DFT results

CaYAu2Ge2 in P-3m1 | PBEsol | lowest optical phonon frequency at Γ (imaginary shown as negative): -61.98 cm-1
LaNi2Ge in R-3m | r2SCAN | V/N: 18.0 Å³ per atom
Au3Al2 in I4/mmm | PBEsol | V/N: 16.3 Å³ per atom
Sr2AsBr in R-3m, under biaxial strain of +2.4% in the (0001) plane | mBEEF | E(ε) − E(0): 7.308 meV atom⁻¹ | mean in-plane stress σ∥ (positive = tensile): 1.531 GPa
Sn3S2SeTe3 in R3 | r2SCAN+rVV10 | stiffness matrix element C33: 26.69 GPa | stiffness matrix element C44: 7.80 GPa | νH: 0.302
Sc2O2IBr in C2/m | vdW-DF2 | V/N: 23.1 Å³ per atom
InAl3Sb4 in Cm | HSE06 | E_form: -0.27 eV per atom
Sc2GeS in I-42d | PET-MAD-S 1.6 (machine-learned potential) | E_form: -1.03 eV per atom
Ga3AlPAs3 in Amm2, (001) biaxial strain, ε∥ = +1.5%, ε⊥ = 0 | MS-B86bl | E(ε) − E(0): 5.132 meV atom⁻¹ | mean in-plane stress σ∥ (positive = tensile): 2.287 GPa
NaY2AgSe4 in P2/m, under 2 GPa | PBEsol | ⟨ε∞⟩: 8.049 | zero-frequency electronic refractive index (directional average): 2.837
MgLaAuZn in Imm2 | HSE06 | V/N: 22.7 Å³ per atom
CsGeSbI6 in P312, under 1 GPa | MACE-MPA-0 (machine-learned potential) (remark: without LO-TO splitting) | maximum zone-center phonon frequency (no LO-TO splitting): 165 cm-1
Au10CoNi in I4/mmm | r2SCAN (remark: not the ground state) | lowest optical phonon frequency at Γ (imaginary shown as negative): 33.73 cm-1
Rh6Cu3Sn2Si in Immm | PBEsol | longitudinal wave speed cL in a polycrystal: 5.399 km s⁻¹ | transverse elastic wave velocity in the polycrystal: 2.612 km s⁻¹ | Debye temperature (elastic): 365.3 K
AgZn2I5 in P1, under 1.5 GPa | HSE06 | theoretical smallest direct gap: 3.355 eV
ScFe2In in Fm-3m | LDA | net magnetic moment μ: 0.47 μB/atom
MgBeGe2As4 in I-4 | PBEsol | stiffness matrix element C13: 49.04 GPa | stiffness matrix element C33: 100.7 GPa | stiffness matrix element C44: 44.78 GPa | νH: 0.274 | longitudinal wave speed cL in a polycrystal: 4.964 km s⁻¹ | transverse elastic wave velocity in the polycrystal: 2.771 km s⁻¹
barium monoxide in P63/mmc | PET-OMAD-S (machine-learned potential) | V/N: 24.4 Å³ per atom
LiAgIn2S4 in I-4 | HSE06 | crystallographic density Dx: 4.116 g/cm^3 | average nearest-neighbor distance: 2.476 Å | cell parameter a: 5.819 Å | cell parameter along the c axis: 11.26 Å | mean distance between the lithium site and the 4 closest atoms: 2.458 Å
SrPt2ZnAl in I-4m2 | LAK | E_form: -0.93 eV per atom
Mo2RhCu in Pmmm, at the lattice parameters of Mo2RhPt | rSCAN | theoretical E_gap: 0.00 eV
Pb7Ge4Si in P3m1 | PET-OMat-S (machine-learned potential) | stiffness matrix element C44: 5.71 GPa | νH: 0.396 | longitudinal wave speed cL in a polycrystal: 2.468 km s⁻¹ | transverse elastic wave velocity in the polycrystal: 1.022 km s⁻¹ | Debye temperature (elastic): 106.4 K
Zr2BS MAX phase | PBEsol | phonon-limited in-plane resistivity ρab at 300 K: 24.77 uOhm cm | 300 K lattice-scattering resistivity along c: 90.70 uOhm cm | electron-phonon coupling strength λ: 0.462 | electron mean free path at 300 K: 4.699 nm
SnBi4O7 in P-3m1 | r2SCAN+rVV10 | lowest optical phonon frequency at Γ (imaginary shown as negative): -172.8 cm-1